Simulation summary

Within r2SCAN meta-GGA, a neutral vacant Se site (Va_Se) (site 3 of 3) in a sheet of Pt₂SnS₃Se₃ (supercell size: 27 atoms) is found to have an ionisation energy of 5.51 eV.
The (100) surface of IrSbTe (Pca21) (9.6 Å film) was studied in DFT (PBEsol), where its ionisation energy equals 4.76 eV.